Computed values

crystal; symmetry; case; method; remark; average electron effective mass [m0]
ZrTiPd₂Si₂; R3m; -; GGA-PBEsol; -; 0.90
WS₂; P-6m2; +0.75% biaxial strain in the (0001) plane; HSE06+D3; doubtful; 0.39
Cs₃SO₄H; P-43m; on the lattice of Cs3SO4F; r²SCAN; -; 0.53
LiAs₃O₈; C2/m; -; MGGAC; -; 0.54
Ca₃Sc₂O₆; I4/mmm; -; GGA-PBEsol; -; 1.49
CsKInBi; R3m; at 1 GPa; AK13; -; 0.59
Li₂SnF₆; R3; on the lattice of Li2PbF6; r²SCAN; -; 0.86
NaLiZnS₂; P3m1; -0.75% biaxial strain in the (0001) plane; TASK; -; 0.29
Tl₄CdHgSi₂Te₈; P-42m; -; MVS; doubtful; 0.54
CS₂; P4₂/mnm; at 1.5 GPa; r2SCAN+D3(BJ); -; 0.94
PbAg₂GeO₄; I222; -; SCAN; -; 0.72
Mo₃S₄Se₂; Cm; +3% biaxial strain in the (001) plane, other dimensions held; rev-vdW-DF2; -; 0.69
C4H10Se; P21; at 3 GPa; LDA; -; 0.85
WSe₂; P-6m2; -; mTASK; doubtful; 0.46
Cs₂PuCl₆; P-3m1; -; GGA-PBEsol; doubtful; 3.28
Na₃CrO₈; I-42m; -; GGA-PBEsol; -; 2.91